Formula & Case & Method & Remark & Cl–Al stretching force constant for the 2 nearest Al atoms among the neighbors of Cl and of its initial site [eV/Å²] & Stretching constant k(Cl–Al) for the 3rd–4th nearest Al among atoms neighboring Cl or its starting site [eV/Å²] \\
\hline
cubic aluminium antimonide & Cl_Sb, neutral, Cl relaxed off the site, like an interstitial beside a vacancy & PBEsol & rough, as a distortion around the defect is nearly unstable & 1.2 & 0.3 \\